Calculated properties

Q: What does HSE06 give for CsScCl3 [P6_3/mmc]?
A: The band gap by HSE06 is 1.30 eV.

Task: estimate the r2SCAN+U result for Ce3AcTe2F8 [Pmc2_1] (remark: the magnetic order is undecided).
Answer: largest atomic moment 0.96 μB, magnetisation 0.14 T and lead of parallel spins over the best other order 0.0 meV per magnetic atom

Q: What does LDA give for Mn2Be3Ga [R-3m]?
A: The largest atomic moment is 1.45 μB, the magnetisation is 0.58 T, the size of the spin polarisation at Fermi level is 14 % and the lead of parallel spins over the best other order is 31 meV per magnetic atom.

Task: estimate the r2SCAN+rVV10 result for Rb2Tl8S5 [P1].
Answer: net magnetic moment 0.00 μB/atom